First-principles data

ordered Ba0.5Sr0.5HfO3 in R3m
functional: rSCAN
remark: doubtful
volume: 14.1 Å³/atom